PET-OMAD-S (machine-learned potential) run on InSb3Te6, free-standing 2D crystal finished: ΔHf = -0.13 eV per atom
DFT-HSE06 run on NaLaSn2O6 in #123 finished: calculated direct gap Eg,dir = 3.897 eV
DFT-PBE run on CdHgZn3Te5 in #9 finished: electron effective mass = 0.04 m0
DFT-PBEsol run on GeSi5N8 in #6, +2.25% (001) biaxial strain finished: strain energy per atom = 14.27 meV/atom, mean biaxial stress (tension positive) = 9.319 GPa
DFT (LDA) run on Ti2TaCu6Pt3 in #25 finished: average volume per atom = 13.3 Å^3/atom
PBE+D3(BJ) run on InGa2P3 in #119 finished: electron effective mass = 0.10 m0
DFT-PBEsol run on Ru2Ir5Co5 in P3m1, -1.5% biaxial strain in the (0001) plane finished: average volume per atom = 12.3 Å^3/atom
HSE06@PBE run on Ba2ZrPbO6 in Fm-3m, +2% biaxial strain in the (111) plane, other dimensions held finished: calculated band gap Eg = 3.57 eV
vdW-DF-C09 run on BAl2N3 in #156 finished: calculated band gap Eg = 3.03 eV
WC run on RbCu4S3 in #123 (remark: doubtful: it includes the strain energy of another functional's geometry) finished: ΔHf = -0.45 eV per atom
PET-OMat-S (machine-learned potential) run on C11b NbSi2, +1% (001) biaxial strain, out-of-plane dimension fixed finished: min. optical phonon freq. at Γ (imag. as negative) = 224.0 cm⁻¹
rVV10 run on HfC in #156 finished: D_calc = 10.75 g cm⁻³, mean nearest-neighbour distance = 2.066 Å, unit-cell parameter a = 3.252 Å, cell parameter along the c axis = 9.641 Å, average first-shell bond length around the Hf site = 2.166 Å [experiment: HfC (fcc, Fm-3m): density = 12.67 g/cm³]
SevenNet-0 (machine-learned potential) run on ScCu2GaO4 in #149 finished: ΔHf = -1.87 eV per atom
CHGNet 0.3.0 (machine-learned potential) run on Sn5S2Se3 in #166, uniaxial strain ∥ [100]: -2% finished: strain energy per atom = 0.151 meV/atom, applied uniaxial stress (σ > 0 for tension) = -0.082 GPa
revPBE run on RhCo3 in #221 finished: net magnetic moment μ = 1.52 μB/atom
DFT (LDA) run on RhPd in #123 finished: D(E) averaged from about 0.2 eV below to about 0.2 eV above EF = 1.744 states/eV per atom, mean carrier speed at the Fermi energy = 3.622 10⁵ m/s